First-principles data

Q: What does DFT-PBEsol give for Ru₂₀Al₈₀ in amorphous form (quenched from the melt) (remark: a learned potential made the glass)?
A: The typical distance from Ru to the nearest atom of the same element is 3.13 Å, the representative nearest-Al distance for Ru atoms is 2.47 Å and the typical distance from Al to the nearest atom of the same element is 2.63 Å.